First-principles data

Within DFT-PBEsol, CsCl-type osmium monosilicide (+1.5% shear, axes [110] and [001]) is found to have a strain energy of 0.716 meV per atom and a τ$_{shear}$ of 1.211 GPa. Within DFT-PBE, AlInGa2O6 in P-3m1, no. 164 (-0.75% biaxial strain parallel to (10-10)) is found to have a strain energy of 1.016 meV per atom and an average of the two in-plane principal stresses (tension taken as positive) of -1.812 GPa. Na$_{2}$LaNdO$_{4}$ in I$\bar{4}$m2, No. 119 (+1% uniaxial strain parallel to [110]) was studied in MACE-MPA-0 (machine-learned potential), where its strain energy equals 0.700 meV per atom and its tension-positive uniaxial stress equals 1.390 GPa. Within MACE-MPA-0 (machine-learned potential), KScCd$_{2}$F$_{8}$ in Cm, No. 8 (+1.5% uniaxial strain parallel to [010]) is found to have a strain energy of 0.983 meV per atom and a tension-positive uniaxial stress of 1.115 GPa. Mo2S3Te in P3m1 (+0.75% uniaxial strain along [0001]) was studied in PET-OMat-S+D3(BJ) (machine-learned potential), where its strain energy equals 0.185 meV per atom and its tension-positive uniaxial stress equals 0.404 GPa. SnWO$_{5}$ in Pm, No. 6 (+3.6% strain along the [001] axis, no transverse cell relaxation) was studied in DFT-PBE, where its strain energy equals 7.385 meV per atom and its tension-positive uniaxial stress equals 4.377 GPa. MoSSe in P3m1, No. 156 ((0001)-plane biaxial strain: +1%) was studied in GFN1-xTB (tight binding) (remark: doubtful: it relaxed to a cell whose proportions differ from the given one's by over 8%), where its strain energy equals 1.992 meV per atom and its average of the two in-plane principal stresses (tension taken as positive) equals 1.626 GPa. Within PET-MAD-S 1.6 (machine-learned potential), RuFe$_{3}$C$_{4}$ in R3, No. 146 (+2.25% shear, axes [11$\bar{2}$0] and [1$\bar{1}$00]) is found to have a strain energy of 1.557 meV per atom and a τ$_{shear}$ of 2.564 GPa. Within PET-OMat-S (machine-learned potential), CoPt$_{3}$Ni$_{2}$Cu$_{6}$ in Pmm2, No. 25 ((100)-plane biaxial strain: -2.4%) is found to have a strain energy of 12.62 meV per atom and an average of the two in-plane principal stresses (tension taken as positive) of -6.390 GPa. Within CHGNet 0.3.0 (machine-learned potential), CdZnO$_{2}$ in Cm, No. 8 ((001)-plane biaxial strain: -1.5%) is found to have a strain energy of 2.220 meV per atom and an average of the two in-plane principal stresses (tension taken as positive) of -1.580 GPa. Ru11Rh in Amm2 (-2.4% biaxial strain in the (010) plane) was studied in DFT (r2SCAN) (remark: doubtful), where its strain energy equals 35.29 meV per atom. 6H-silicon carbide ((0001)-plane biaxial strain: +0.5%) was studied in SevenNet-l3i5 (machine-learned potential), where its strain energy equals 0.804 meV per atom and its average of the two in-plane principal stresses (tension taken as positive) equals 2.443 GPa. Fe$_{5}$Co$_{4}$Pd in P4/m, No. 83 (-2.4% uniaxial strain parallel to [110]) was studied in PET-OMat-S (machine-learned potential), where its strain energy equals 1.488 meV per atom and its tension-positive uniaxial stress equals -1.647 GPa. Within Stillinger-Weber (force field), Hg$_{5}$SeTe$_{4}$ in Cm, No. 8 ((001)-plane biaxial strain: +1%) is found to have a strain energy of 1.125 meV per atom and an average of the two in-plane principal stresses (tension taken as positive) of 0.558 GPa. calcium chloride in Fm$\bar{3}$m, No. 225 (+1.12% shear, axes [110] and [001]) was studied in DFT-PBEsol, where its strain energy equals 0.065 meV per atom and its τ$_{shear}$ equals 0.076 GPa. A two-dimensional structure of zirconium nitride chloride (uniaxial strain of -0.75% in the sheet plane, transverse to the shortest primitive vector) was studied in DFT (LDA), where its strain energy equals 0.432 meV per atom and its uniaxial membrane stress (negative in compression) equals -1.016 N/m. Within EAM (force field), PtNiCu$_{3}$ in R3m, No. 160 (+3% (0001) biaxial strain, out-of-plane dimension fixed) is found to have a strain energy of 19.98 meV per atom and an average of the two in-plane principal stresses (tension taken as positive) of 8.056 GPa. Within MACE-MPA-0 (machine-learned potential), manganese(II) telluride in Cmcm, No. 63 (-3% strain along the [010] axis, no transverse cell relaxation) (remark: doubtful: it relaxed to a cell whose proportions differ from the given one's by over 8%) is found to have a strain energy of 4.603 meV per atom and a tension-positive uniaxial stress of -2.061 GPa. Within PET-OMAD-S (machine-learned potential), Pt$_{3}$In$_{2}$ in P6$_{3}$/mmc, No. 194 (-1.5% uniaxial strain parallel to [0001]) is found to have a strain energy of 2.110 meV per atom and a tension-positive uniaxial stress of -2.535 GPa. MgZnNF in P$\bar{6}$m2, No. 187 ((0001)-plane biaxial strain: -3%) was studied in DFT-PBE, where its strain energy equals 20.28 meV per atom and its average of the two in-plane principal stresses (tension taken as positive) equals -8.908 GPa. TiVSi$_{4}$ in F222, No. 22 ((100)-plane biaxial strain: -2.4%) was studied in PET-OMat-S (machine-learned potential), where its strain energy equals 20.53 meV per atom and its average of the two in-plane principal stresses (tension taken as positive) equals -10.64 GPa. Within DFT-PBE, B2 NiZn (-2.4% uniaxial strain parallel to [001]) (remark: doubtful) is found to have a strain energy of -0.153 meV per atom and a tension-positive uniaxial stress of 0.360 GPa. Ba$_{3}$Ti$_{2}$SnO$_{9}$ in Cmm2, No. 35 (+1.2% uniaxial strain parallel to [010]) was studied in SevenNet-l3i5 (machine-learned potential), where its strain energy equals 1.436 meV per atom and its tension-positive uniaxial stress equals 2.762 GPa. W$_{3}$Mo$_{5}$N$_{8}$ in P$\bar{6}$m2, No. 187 ((0001)-plane biaxial strain: -2.25%) was studied in MACE-MPA-0 (machine-learned potential), where its strain energy equals 31.93 meV per atom and its average of the two in-plane principal stresses (tension taken as positive) equals -24.25 GPa.